Relaxed structures from a DFT study of the reaction BCl3 → BCl2* + Cl* (dissociative adsorption) on bare α-Al2O3(0001)

They can include metastable forms and reference structures, such as a clean host or a free molecule. Learned potentials proposed many of the starting structures, and made any amorphous part.

A slab (Al56BCl3O84), relaxed in r2SCAN+rVV10 with the first 35 atoms held:
144
Lattice="12.5758 0 0 -6.2879 10.891 0 0 0 22.5" pbc="T T F"
Al 0.001 0 6
Al 8.085 1.556 6
Al 3.594 3.112 6
Al -0.897 4.668 6
Al 7.187 6.224 6
Al 2.696 7.78 6
Al -1.796 9.335 6
O 11.002 0.59 6.137
O 1.299 1.069 6.137
O 3.871 1.453 6.137
O 6.511 2.146 6.137
O 9.383 2.625 6.137
O -0.621 3.009 6.137
O 2.019 3.702 6.137
O 4.892 4.181 6.137
O 7.464 4.565 6.137
O -2.472 5.258 6.137
O 0.401 5.737 6.137
O 2.972 6.121 6.137
O 5.612 6.814 6.137
O -4.091 7.293 6.137
O -1.519 7.677 6.137
O 1.121 8.369 6.137
O 3.994 8.848 6.137
O 6.565 9.233 6.137
O -3.37 9.925 6.137
O -0.498 10.404 6.137
O 2.074 10.788 6.137
Al 5.39 1.038 7.002
Al 0.899 2.594 7.002
Al 8.984 4.149 7.002
Al 4.492 5.705 7.002
Al 0.001 7.261 7.002
Al -4.49 8.817 7.002
Al 3.594 10.373 7.002
Al 2.695 0.52 7.283
Al 10.784 2.075 7.28
Al 6.286 3.633 7.285
Al 1.799 5.185 7.281
Al -2.696 6.743 7.283
Al 5.391 8.298 7.285
Al 0.897 9.851 7.285
O 4.278 0.059 8.285
O 6.794 0.551 8.291
O 9.586 0.93 8.287
O -0.217 1.616 8.268
O 2.308 2.116 8.276
O 5.106 2.485 8.283
O 7.873 3.172 8.292
O 10.375 3.67 8.282
O 0.619 4.055 8.259
O 3.386 4.734 8.273
O 5.895 5.228 8.279
O 8.692 5.6 8.281
O -1.114 6.293 8.274
O 1.402 6.79 8.282
O 4.204 7.158 8.28
O 6.969 7.838 8.283
O -3.092 8.336 8.284
O -0.291 8.716 8.287
O 2.473 9.405 8.296
O 4.99 9.897 8.284
O -4.776 10.261 8.271
Al 0.01 0.001 9.16
Al 8.082 1.551 9.153
Al 3.599 3.12 9.184
Al -0.887 4.682 9.153
Al 7.183 6.22 9.177
Al 2.697 7.776 9.174
Al -1.805 9.331 9.183
Al 5.369 1.031 9.587
Al 0.938 2.596 9.591
Al 8.984 4.156 9.593
Al 4.482 5.7 9.584
Al -0.002 7.267 9.588
Al -4.498 8.815 9.587
Al 3.589 10.36 9.608
O 1.092 0.954 10.438
O -0.592 3.26 10.377
O 2.219 3.605 10.438
O 11.145 0.496 10.472
O 3.873 1.654 10.485
O 6.68 2.03 10.465
O 9.214 2.476 10.506
O 4.709 4.09 10.477
O 7.468 4.765 10.478
O -2.298 5.148 10.465
O 0.211 5.655 10.474
O 2.977 6.323 10.483
O 5.776 6.694 10.482
O 8.291 7.191 10.483
O -1.515 7.882 10.485
O 1.288 8.266 10.487
O 3.798 8.738 10.473
O 6.558 9.44 10.466
O -3.21 9.81 10.485
O -0.685 10.313 10.495
O 8.399 0.114 10.565
Al 10.911 2.154 11.279
Al 5.383 8.299 11.449
Al 2.647 0.545 11.496
Al 6.259 3.64 11.471
Al 1.771 5.14 11.493
Al -2.702 6.727 11.478
Al 0.886 9.84 11.502
Al -0.021 0.036 11.747
Al 8.015 1.563 11.709
Al -0.883 4.658 11.749
Al 2.675 7.752 11.742
Al 3.53 3.095 11.778
Al 7.183 6.217 11.764
Al -1.821 9.334 11.764
O -0.459 1.563 12.548
O 10.521 3.505 12.516
O 6.944 0.458 12.641
O 2.374 2.015 12.586
O 5.091 2.693 12.615
O 7.688 3.065 12.6
O 0.609 4.177 12.567
O 3.184 4.637 12.626
O 6.057 5.113 12.63
O 8.698 5.786 12.636
O -1.315 6.165 12.633
O 1.555 6.655 12.622
O 4.2 7.378 12.638
O 6.772 7.747 12.617
O -2.936 8.216 12.624
O -0.296 8.907 12.634
O 5.156 9.79 12.59
O -4.807 10.476 12.621
O -2.229 10.853 12.636
O 2.271 9.27 12.654
Al 5.35 1.034 12.77
Al 4.478 5.708 12.752
Al -0.02 7.242 12.772
Al -4.508 8.823 12.759
Al 8.982 4.137 12.859
O 9.468 1.045 13.105
Al 3.616 10.149 13.124
Al 0.839 2.572 13.228
B 9.65 1.397 14.374
Cl 9.333 2.901 15.211
Cl 0.64 2.493 15.369
Cl 3.86 10.866 15.404
